[HISS] Si vacancy near the interface of SiO2 on 4H-SiC(11-20), site coordinated to 4 C in the 4H-SiC layer, at a distance of 5.3 Å from interface 2 (remark: one site in one model; a metastable level in HSE06; the defect moves or rebonds away from this site; the same calculation in HSE06 missed its lab check): transition level above valence band of 4H-SiC (+1/-1) = 2.11 eV
[r²SCAN] near-interface V_O at the 4H-SiC(0001)/Al2O3 interface, amorphous Al2O3 on 4H-SiC(0001) (Si face), interface no. 1, 4.8 Å from the interface into the Al2O3, site with 4 Al nearest neighbours (remark: one site in one model; a metastable level in HSE06; the same calculation in HSE06 missed its lab check): transition level above valence band of 4H-SiC (+1/0) = 1.12 eV